Calculated properties

1. intermetallic NbAl2Mn3 (space group P4/mmm): hybrid DFT (HSE06) density of states N(E) averaged over approximately EF ± 0.2 eV 0.269 states/eV per atom, spin polarization around the Fermi energy -17.82 %, modulus of rigidity (Hill average) 66.85 GPa, Young's modulus (Voigt–Reuss–Hill average) 160.3 GPa, C11 143.8 GPa, C12 68.43 GPa
2. intermetallic HfTiMn4 (space group F-43m): AM05 density of states N(E) averaged over approximately EF ± 0.2 eV 1.138 states/eV per atom, spin polarization around the Fermi energy 26.55 %, maximum site-projected spin moment 0.670 μ_B
3. K2GeBr4 (space group C2/m): TPSS average electron effective mass 0.63 m_0
4. intermetallic Ta2Os (space group P-3m1): DFT (r2SCAN) lowest ω_opt(Γ) (< 0 if imaginary) 143.2 cm-1
5. intermetallic MoPdZn2 (space group P4/mmm), keeping the NbPdZn2 lattice: OFR2 (remark: doubtful: it relaxed to a cell whose proportions differ from the given one's by over 8%) density of states N(E) averaged over approximately EF ± 0.2 eV 0.525 states/eV per atom, mean magnitude of the group velocity on the Fermi surface 4.990 10⁵ m/s
6. intermetallic Cu3Sn (space group P6_3/mmc), [1-100], [11-20] shear strain component = +1.5%: DFT (r2SCAN) (remark: doubtful) density of states N(E) averaged over approximately EF ± 0.2 eV 0.277 states/eV per atom
7. indium gallium aluminum phosphide InGa2Al3P6 (space group P-4m2), under an applied pressure of 0.5 GPa: hybrid DFT (HSE06) calculated energy band gap 2.3 eV
8. L12 PtCu3, +1% axial strain in the [110] direction: DFT (r2SCAN) density of states N(E) averaged over approximately EF ± 0.2 eV 0.446 states/eV per atom, mean magnitude of the group velocity on the Fermi surface 5.977 10⁵ m/s, ΔE vs. the undeformed cell 0.638 meV atom⁻¹, σ (uniaxial, tension positive) 1.658 GPa
9. intermetallic Zr2V3Ir (space group R-3m): DFT (r2SCAN) D_calc 8.844 g/cm3, average nearest-neighbor distance ⟨dNN⟩ 2.742 Å, length of lattice vector a 5.183 Å, c 12.77 Å, V-site bond length averaged over the 12 nearest neighbours 2.821 Å
10. CaCoS2O8 (space group C2/m): r²SCAN+rVV10 maximum site-projected spin moment 2.651 μ_B
11. intermetallic TaNbRu (space group Fmm2): rev-vdW-DF2 (remark: doubtful: it includes the strain energy of another functional's geometry) mixing energy relative to Ta2Ru and Nb2Ru in the I4/mmm structure -2.964 meV atom⁻¹
12. Ga4PAsSb2 (space group Pmm2), -1.5% axial strain in the [010] direction: rSCAN calculated energy band gap 0.3 eV
13. InBN2 (space group P-4m2): DFT (PBEsol) volume per atom 10 Å^3/atom
14. lithium magnesium gallium oxide LiMgGaO3 (space group Imm2): DFT (r2SCAN) volume per atom 9 Å^3/atom
15. scandium gallium fluoride ScGaF6 (space group Fm-3m): DFT (PBEsol) calculated minimum direct energy gap 6.679 eV
16. HgZn7S6Te2 (space group P3m1): DFT (r2SCAN) calculated energy band gap 0.4 eV
17. TiGeSi2O8 (space group Immm), +1.6% biaxial strain in the (001) plane: HSE06+BSE exciton binding energy (lowest direct state) 0.624 eV, index of refraction at 589 nm (excitons included) 2.110
18. M-type yttrium orthotantalate, +3% strain along [100], no Poisson relaxation: hybrid DFT (HSE06) lowest ω_opt(Γ) (< 0 if imaginary) 101.8 cm-1
19. BaIrPdO6 (space group P312), -2.4% biaxial strain in the (0001) plane, other dimensions held: DFT (PBEsol) lowest ω_opt(Γ) (< 0 if imaginary) 96.62 cm-1
20. LaZn4 (space group I4/mmm), on the lattice of LaAu4: DFT (PBEsol) c-axis resistivity scaling figure of merit (ρ0λ) 16.14 10⁻¹⁶ Ω m²
21. intermetallic PtPdAgAl (space group P4mm): DFT (PBEsol) (remark: without LO-TO splitting) top zone-centre optical mode 345 cm-1
22. barium calcium oxide BaCa3O4 (space group Pm-3m): HSE06+BSE index of refraction at 589 nm (excitons included) 2.011
23. Li2ZnSnS2Se2 (space group C2): TASK average electron effective mass 0.34 m_0
24. L12 Pt3In (space group Pm-3m), -0.8% biaxial strain in the (111) plane: PET-OMAD-S (machine-learned potential) ΔE vs. the undeformed cell 2.091 meV atom⁻¹, direction-averaged in-plane stress σip (positive for tension) -2.675 GPa
25. Ti3VCN3 (space group P4mm): vdW-DF2 enthalpy of formation -1.3 eV/atom
26. anti-ThCr2Si2-type Er2BiO2: HSEsol calculated energy band gap 0.0 eV
27. intermetallic VAu (space group Cmmm): DFT (r2SCAN) volume per atom 15 Å^3/atom
28. LiHgBiF6 (space group P3): HSE06+BSE exciton binding energy (lowest direct state) 1.234 eV, EX (lowest bright state) 4.455 eV, index of refraction at 589 nm (excitons included) 1.928
29. PdNi2Tl (space group P4/mmm): DFT (PBEsol) volume per atom 14 Å^3/atom
30. TlSe-type InGaTe2 (space group I4/mcm): DFT (r2SCAN) (remark: without LO-TO splitting) top zone-centre optical mode 226 cm-1
31. intermetallic KMg4Bi3 (space group P4/mmm): AM05 (remark: without LO-TO splitting) top zone-centre optical mode 257 cm-1
32. AlB2N3 (space group Imm2), -1% biaxial strain in the (010) plane: PET-MAD-S 1.6+D3(BJ) (machine-learned potential) ΔE vs. the undeformed cell 3.195 meV atom⁻¹, direction-averaged in-plane stress σip (positive for tension) -7.363 GPa